Calculations on the Ag_Al⁰ defect in Ag₂AlTe₃ (Cc, monoclinic) (36 atoms/cell) with DFT-HSE06 yield a DOS within ~0.4 eV of E_F of 0.444 states/eV per atom.
With DFT-HSE06, we obtain for ordered In₀.₈Al₀.₂Sb (I4̄, tetragonal) a computed widest band gap in the vicinity of the Fermi level of 0.720 eV and a computed occupied-unoccupied gap of 0.720 eV.
Calculations on the Vac_Cu⁰ defect (next to 8 Al, 5 Cu and 1 Mn) in MnCu₃Al₄ (P4/mmm, tetragonal) (32 atoms/cell) with optPBE-vdW yield a DOS within ~0.4 eV of E_F of 0.379 states/eV per atom, a spin polarization near E_F of -17.33 %, a cell spin magnetic moment of 10.04 μ_B and a highest spin magnetic moment among all atomic sites of 2.524 μ_B.
With PBEsol+U, we obtain for CsRbMgMnF₆ (Pmmm, orthorhombic) a cell volume per atom of 14.8 Å³/atom.
Calculations on the Pt_Cu defect in ZrCuGe (P4/nmm, tetragonal) (1/8 substitution) with r2SCAN+rVV10 yield a DOS within ~0.4 eV of E_F of 0.375 states/eV per atom.
With DFT-r2SCAN, we obtain for the Ge_Ga defect (site 3 of 4) in Ga₄AlN₂P₃ (R3m, rhombohedral) (1/12 substitution) a DOS within ~0.4 eV of E_F of 0.080 states/eV per atom.
Calculations on a (110)-cut slab of Au₈Sb (approximately 13 Å thick, with Pd on the outermost Au sites) with DFT-r2SCAN yield a work function Φ of 4.68 eV.
Calculations on the S_O defect (4-fold site) in Cu₂ZnSiO₄ (C2/m, monoclinic) (1/16 substitution) with DFT-PBEsol yield an energy of substitution of 3.43 eV.
With DFT-r2SCAN, we obtain for Ti₂RuNiSb₂ (I4̄2d, tetragonal) a heat of formation of -0.70 eV atom⁻¹.
With r2SCAN+D4, we obtain for ordered Ba₀.₅Ca₀.₅As (P6̄m2, hexagonal) (remark: doubtful: the gap is so narrow that the bands may be inverted) an electron band mass of 0.23 m₀.
With PET-MAD-S 1.6 (machine-learned potential), we obtain for Ba₆Mg₆As₅PH₆ (P31m, trigonal) an incompressibility of 39 GPa.
Calculations on Ge substituting for In in a sheet of InSbO3 (1 in 6) with WC yield an ionisation energy of 3.16 eV.
Calculations on the (100) surface of LaZrTe3 (C2/m) (12.6 Å film) with HSE12s yield a computed band gap E_g of 0.00 eV.
Calculations on the Bi_Se defect in BeAg₂GeSe₄ (I4̄, tetragonal) (1/16 substitution) with DFT-HSE06 yield an energy of substitution of 2.19 eV.
With DFT (LDA), we obtain for the Zr_Sc defect (8-fold site) in Sc₃PtNi₂ (P4/mmm, tetragonal) (1/12 substitution) a DOS within ~0.4 eV of E_F of 0.723 states/eV per atom.
Calculations on the Fe_Cr defect (14-fold site) in V₄MoCr₃ (Pmmm, orthorhombic) (1/12 substitution) with vdW-DF2 (remark: doubtful: it includes the strain energy of another functional's geometry) yield an energy of substitution of -0.48 eV.